{"formula": "Ta3TiRu4", "sg": "Im-3m", "xc": "PBEsol", "formation energy [eV per atom]": -0.39}
{"formula": "(010)-oriented AgS3ScSn surface", "sg": "Cmcm, No. 63", "case": "20.5 Å film", "xc": "GAM", "ionization potential [eV]": 5.05}
{"formula": "(110)-oriented Ru3Ta5 surface", "sg": "P4/mmm, No. 123", "case": "6.7 Å film", "xc": "r²SCAN", "calculated band gap [eV]": 0.00}
{"formula": "CClLa2N3", "sg": "Cmmm, No. 65", "case": "neutral native C interstitial, 28-atom cell", "xc": "HSEsol", "calculated widest gap near the Fermi level [eV]": 2.038, "calculated gap between filled and empty levels [eV]": 2.038}